Experimentally, unstrained Ta2Ge (phase not stated) has a band gap of 0 eV (a metal, no gap). We ran r2SCAN+SOC on Ta2Ge (I4/mmm) (keeping the Ta2Sn lattice) and found that its calculated bandgap is 0.00 eV.

We ran DFT-HSE06 on Sc2AsSb (P4/mmm) and found that its density of states within about 0.2 eV of the Fermi energy is 0.079 states/eV per atom.

We ran PBEsol+DMFT on CrNi2Al3 (P4/mmm) (-1% biaxial strain in the (001) plane) (remark: not the ground state) and found that its highest long-lived on-site d-electron moment in the paramagnetic (PM) phase is 2.416 Bohr magnetons and its max. instantaneous d moment is 2.971 Bohr magnetons.

We ran MS-PBEl on NbW2Mo4 (I4mm) and found that its density of states within about 0.2 eV of the Fermi energy is 0.444 states/eV per atom.

When IrSeF (P3m1) is calculated with PET-MAD-S 1.6+D3(BJ) (machine-learned potential), the bulk modulus B0 is 55 GPa.

We ran vdW-DF2 on VW2S6 (Cm) (remark: doubtful: it includes the strain energy of another functional's geometry) and found that its enthalpy of formation is -0.82 eV/atom.

When ZrTiN2 (C2) is calculated with DFT-PBEsol, the density of states within about 0.4 eV of the Fermi energy is 0.398 states/eV per atom.

We ran DFT-HSE06 on Ti5Ni3 (Im-3m) (remark: without LO-TO splitting) and found that its highest Γ-point phonon frequency is 234 1/cm.